Computed values

r²SCAN predicts that BaGa(BO3)F2 (P6_3/m) (absolute temperature 600 K) has a median MFP of heat-carrying phonons of 7.4 nm, a median speed of heat-carrying phonons of 2.5 km/s and a median relaxation time of heat-carrying phonons of 2.6 ps.
r²SCAN predicts that CuFeCr4Se4S4 (F-43m) (absolute temperature 600 K) has a median MFP of heat-carrying phonons of 38 nm, a median speed of heat-carrying phonons of 2.7 km/s and a median relaxation time of heat-carrying phonons of 12 ps.
r²SCAN predicts that Ca7H12Cl2 (P-6) (absolute temperature 300 K) has a median MFP of heat-carrying phonons of 26 nm, a median speed of heat-carrying phonons of 3.4 km/s and a median relaxation time of heat-carrying phonons of 8.4 ps.
r²SCAN+rVV10 gives NdPdBi (F-43m) (at 600 K) a median MFP of heat-carrying phonons of 14 nm, a median speed of heat-carrying phonons of 1.9 km/s and a median relaxation time of heat-carrying phonons of 5.8 ps.
r²SCAN+U predicts that ilmenite-type CoMnO3 (absolute temperature 600 K) has a median MFP of heat-carrying phonons of 26 nm, a median speed of heat-carrying phonons of 3.9 km/s and a median relaxation time of heat-carrying phonons of 5.9 ps.
r²SCAN+U gives ZnCo3O7 (R-3) (absolute temperature 600 K) a median MFP of heat-carrying phonons of 40 nm, a median speed of heat-carrying phonons of 3.8 km/s and a median relaxation time of heat-carrying phonons of 10 ps.
r²SCAN gives Zn2GaPN4 (I-4) (absolute temperature 300 K) a median MFP of heat-carrying phonons of 290 nm, a median speed of heat-carrying phonons of 4.4 km/s and a median relaxation time of heat-carrying phonons of 62 ps.
r²SCAN predicts that hexagonal GaP (absolute temperature 300 K) has a median MFP of heat-carrying phonons of 1100 nm, a median speed of heat-carrying phonons of 3.2 km/s and a median relaxation time of heat-carrying phonons of 320 ps.
r²SCAN+rVV10 gives Ba4SiP4 (P-43n) (absolute temperature 300 K) a median MFP of heat-carrying phonons of 98 nm, a median speed of heat-carrying phonons of 2.1 km/s and a median relaxation time of heat-carrying phonons of 42 ps.
r²SCAN+rVV10 gives CePtBi (F-43m) (at 300 K) a median MFP of heat-carrying phonons of 27 nm, a median speed of heat-carrying phonons of 1.7 km/s and a median relaxation time of heat-carrying phonons of 12 ps.
r²SCAN+rVV10 gives CeSI (Pbca) (at 300 K) a median MFP of heat-carrying phonons of 8.5 nm, a median speed of heat-carrying phonons of 1.5 km/s and a median relaxation time of heat-carrying phonons of 7.0 ps.
r²SCAN gives RbBiO2 (C2/c) (absolute temperature 300 K) a median MFP of heat-carrying phonons of 27 nm, a median speed of heat-carrying phonons of 1.7 km/s and a median relaxation time of heat-carrying phonons of 16 ps.
r²SCAN predicts that Ca5As4P4 (C2/m) (at 600 K) has a median MFP of heat-carrying phonons of 7.5 nm, a median speed of heat-carrying phonons of 2.7 km/s and a median relaxation time of heat-carrying phonons of 3.0 ps.
r²SCAN+rVV10 gives Ga2TeSe2 (I4_1md) (absolute temperature 600 K) a median MFP of heat-carrying phonons of 60 nm, a median speed of heat-carrying phonons of 1.8 km/s and a median relaxation time of heat-carrying phonons of 29 ps.
r²SCAN gives HfZrON2 (I4mm) (absolute temperature 300 K) a median MFP of heat-carrying phonons of 120 nm, a median speed of heat-carrying phonons of 3.4 km/s and a median relaxation time of heat-carrying phonons of 35 ps.
r²SCAN gives GdMoO4F (P2_1/c) (absolute temperature 600 K) a median MFP of heat-carrying phonons of 8.0 nm, a median speed of heat-carrying phonons of 2.4 km/s and a median relaxation time of heat-carrying phonons of 3.1 ps.
r²SCAN+rVV10 gives β-V2O5 (P2_1/m) (absolute temperature 300 K) a median MFP of heat-carrying phonons of 19 nm, a median speed of heat-carrying phonons of 3.3 km/s and a median relaxation time of heat-carrying phonons of 5.8 ps.
r²SCAN predicts that high-temperature monoclinic BiPO4 (absolute temperature 300 K) has a median MFP of heat-carrying phonons of 19 nm, a median speed of heat-carrying phonons of 2.3 km/s and a median relaxation time of heat-carrying phonons of 7.7 ps.
r²SCAN+rVV10 predicts that ZnInGaTe2Se2 (P1) (absolute temperature 600 K) has a median MFP of heat-carrying phonons of 47 nm, a median speed of heat-carrying phonons of 1.9 km/s and a median relaxation time of heat-carrying phonons of 22 ps.
r²SCAN+rVV10 predicts that LaSeF (Pnma) (absolute temperature 300 K) has a median MFP of heat-carrying phonons of 25 nm, a median speed of heat-carrying phonons of 2.0 km/s and a median relaxation time of heat-carrying phonons of 12 ps.
r²SCAN+rVV10 gives NaPrTe2 (Fd-3m) (absolute temperature 300 K) a median MFP of heat-carrying phonons of 31 nm, a median speed of heat-carrying phonons of 1.6 km/s and a median relaxation time of heat-carrying phonons of 18 ps.
r²SCAN+U predicts that delafossite CuCoO2 (absolute temperature 600 K) has a median MFP of heat-carrying phonons of 47 nm, a median speed of heat-carrying phonons of 4.2 km/s and a median relaxation time of heat-carrying phonons of 9.7 ps.
r²SCAN+rVV10 predicts that CdGaSbSe (R3m) (absolute temperature 600 K) has a median MFP of heat-carrying phonons of 46 nm, a median speed of heat-carrying phonons of 2.0 km/s and a median relaxation time of heat-carrying phonons of 25 ps.
r²SCAN predicts that NiFeS4 (P2_1/c) (absolute temperature 600 K) has a median MFP of heat-carrying phonons of 20 nm, a median speed of heat-carrying phonons of 3.9 km/s and a median relaxation time of heat-carrying phonons of 5.1 ps.
r²SCAN predicts that ThTi2O6 (C2/c) (absolute temperature 600 K) has a median MFP of heat-carrying phonons of 15 nm, a median speed of heat-carrying phonons of 2.8 km/s and a median relaxation time of heat-carrying phonons of 4.9 ps.
r²SCAN+U gives MnPtSbO6 (C2/c) (absolute temperature 600 K) a median MFP of heat-carrying phonons of 18 nm, a median speed of heat-carrying phonons of 2.8 km/s and a median relaxation time of heat-carrying phonons of 6.2 ps.
r²SCAN predicts that double perovskite La2MgTiO6 (absolute temperature 300 K) has a median MFP of heat-carrying phonons of 72 nm, a median speed of heat-carrying phonons of 3.4 km/s and a median relaxation time of heat-carrying phonons of 16 ps.
r²SCAN gives CaAlH5 (P21/c) (at 300 K) a median MFP of heat-carrying phonons of 32 nm, a median speed of heat-carrying phonons of 3.6 km/s and a median relaxation time of heat-carrying phonons of 7.0 ps.
r²SCAN gives CaScS2F (P4/nmm) (absolute temperature 600 K) a median MFP of heat-carrying phonons of 6.6 nm, a median speed of heat-carrying phonons of 3.2 km/s and a median relaxation time of heat-carrying phonons of 1.9 ps.
r²SCAN gives Sr2ZnN2 (I4/mmm) (absolute temperature 300 K) a median MFP of heat-carrying phonons of 23 nm, a median speed of heat-carrying phonons of 2.5 km/s and a median relaxation time of heat-carrying phonons of 9.8 ps.
r²SCAN predicts that chalcopyrite CdGeP2 (I-42d) (absolute temperature 600 K) has a median MFP of heat-carrying phonons of 150 nm, a median speed of heat-carrying phonons of 2.6 km/s and a median relaxation time of heat-carrying phonons of 53 ps.
r²SCAN predicts that MgPtO3 (R3c) (at 300 K) has a median MFP of heat-carrying phonons of 130 nm, a median speed of heat-carrying phonons of 3.3 km/s and a median relaxation time of heat-carrying phonons of 39 ps.